[DD-PBE0 on HSE06 geometries] baddeleyite-type hafnium dioxide, Sr-Ta pair (SrHf–TaHf), charge 0, spin 1/2, about C1 symmetry, nucleus: Hf with 7 O at 2.03 to 2.23 Å, 3.09 Å from the atom with the most spin: net spin on the atom (in its Voronoi cell) = -0.004 electrons
[r2SCAN on HSE06 geometries] 4H-silicon carbide (space group P6_3mc), Be-P pair (BeSi–PC), 4H polytype, charge 0, spin 1/2, on the hexagonal site of Si and the quasi-cubic site of C, about C1 symmetry, nucleus: C with 1 Be at 1.81 Å and 3 Si at 1.85 to 1.86 Å, 2.95 Å from the atom with the most spin: net spin on the atom (in its Voronoi cell) = 0.070 electrons